Computed values

TM predicts that Hg2SiTe4 (P1) (remark: doubtful: it includes the strain energy of another functional's geometry) has an enthalpy of formation of -0.03 eV/atom.